formula & space group & functional & volume [Å³/atom] \\
\hline
Ge6SnSi & Pm & GFN1-xTB (tight binding) & 24.8 \\